DFT results

hexagonal ZrO, Ag incorporated on the Zr sublattice (AgZr) (6-fold site), on 1 of 18 sublattice sites by HISS → density of states within about 0.4 eV of the Fermi level 0.192 states/eV per atom